Computed values

r2SCAN+rVV10 run on a-HfAl2O5, reaction Al-O + H2 → Al-H + H-O of one molecule with one Al-O bond, in the product formed at one 1.8 Å bond chosen for its low-lying saddle point, between the attacked Al (bonded to 4 O) and the leaving O (bonded to 3 Al, at 120° and 131° to the bond) (remark: a learned potential made the glass; other bonds change too) finished: distance from the attacked Al to the leaving O = 3.12 Å, distance from the attacked Al to the molecule's attacking H = 1.66 Å, distance from the molecule's attacking H to the transferred H = 1.19 Å, distance from the leaving O to the transferred H = 1.06 Å